DFT results

| Crystal | Symmetry | Case | Theory | Remark | Result |
|---|---|---|---|---|---|
| CsRb2InCl4 | P2/m | - | SCAN+rVV10 | - | ΔH_f -1.92 eV/atom |
| SrCoS2O8 | C2/m | on the lattice of BaCoS2O8 | HSE06 | - | average nearest-neighbor distance 1.615 Å; mean Sr-site bond distance (CN = 10) 2.875 Å |
| Be2STe | I-42d | +2.4% biaxial strain in the (001) plane | PBEsol | - | average volume per atom 18.2 Å^3/atom |
| In2C3N6 | C2/m | - | HSE06 | - | calculated E_g 2.14 eV |
| Zr2SSeTe2 | Imm2 | - | PBEsol | - | ΔH_f -0.99 eV/atom |
| SrCu | R-3m | -3% uniaxial strain along [0001] | optB88-vdW | - | average volume per atom 30.6 Å^3/atom |
| Co3Pt3Ni2 | Fmmm | - | EAM (force field) | - | polycrystalline shear modulus in the Voigt-Reuss-Hill approximation 57.21 GPa; modulus of elasticity (Hill average) 157.2 GPa; maximum phonon frequency at Γ (simulation cell) 263.4 cm^-1; isotropic Poisson ratio (VRH) 0.374; isotropic aggregate V_P 4.361 km s⁻¹; transverse wave speed c_T in a polycrystalline solid 1.957 km s⁻¹ |
| CaFe3ZnAl | P2/m | - | PBEsol | - | incompressibility 98 GPa |
| Ag2CdGeS2Se2 | Fmm2 | - | r²SCAN | without LO-TO splitting | highest optical phonon frequency at Γ 349 cm^-1 |
| Pt5Ag | P4/mmm | - | PBEsol | - | average volume per atom 15.3 Å^3/atom |
| Sr2CaBN3 | P4/mmm | - | rVV10 | - | calculated minimum direct band gap 0.818 eV |
| PdTe5 | P2/m | +3.6% shear strain between [100] and [010] | BEEF-vdW | - | electronic density of states near the Fermi level (within about 0.2 eV) 0.430 states/eV per atom; energy difference ΔE with respect to the unstrained lattice 2.124 meV per atom; shearing stress 0.656 GPa |